At the PBEsol level, TiNbRu2 [Pm-3m] shows a formation energy of -0.5 eV atom⁻¹.
According to r2SCAN, SrPd3P [P4mm] has a theoretical electronic band gap of 0.0 eV.
At the optB86b-vdW level, Zr2HIBr5 [Cm] shows a net magnetic moment μ of 0.1 Bohr magnetons per atom.
According to r2SCAN, Mg2Pt5Zn3 [Cmmm] has an average volume per atom of 15 Å³/atom.
According to r2SCAN, Nb6HgIn [Pm-3] has an average volume per atom of 18 Å³/atom.
According to r2SCAN, LiMoO3 [Imm2] has a transparency bandwidth above the lowest plasmon energy of 1.34 eV, a bandwidth of hyperbolic dispersion of 0.00 eV, a color coordinate L* of 45, a minimum plasma energy over polarizations of 4.72 eV, a total solar absorptance of a smooth, flat surface of 40 % and a plasmonic FOM (−Re ε/Im ε) at 633 nm of 2.18.
At the r2SCAN level, Mg2PdIn2 [P4mm] (wavelength: 633, thickness: 10) shows a minimum plasma energy over polarizations of 5.39 eV, a ratio of the second-largest to the largest principal plasma energy of 1, a reflectance (633 nm) of 84 %, a plasmonic FOM (−Re ε/Im ε) at 633 nm of 1.71, a color coordinate L* of 93 and an a* (+ red, − green) of 0.00.
According to r2SCAN+rVV10, CsCd2AsI2 [P-4m2] has a splitting between the top two valence bands at the VBM of 0.49 eV, a minimum energy separation to the next conduction band for states near the CBM of 1.42 eV, a minimum energy spacing between the highest and second-highest valence bands near the band edge of 0.17 eV, an energy of the lowest opposite-spin conduction state above the conduction band minimum of 0.00 eV and a splitting between the spin-up and spin-down valence band maxima of 0.00 eV.
According to r2SCAN, MgPdBi [F-43m] has a net magnetic moment μ of 0.0 Bohr magnetons per atom.
At the r2SCAN level, LiAl(TeO3)2 [P21/c] shows a formation energy of -1.8 eV atom⁻¹.
At the HSE06 level, Li2Bi2SiTe5 [P1] shows a theoretical minimum vertical gap between the valence and conduction bands of 0.55 eV.
At the PBEsol level, NaAgIn5 [P4/mmm] shows a net magnetic moment μ of 0.0 Bohr magnetons per atom.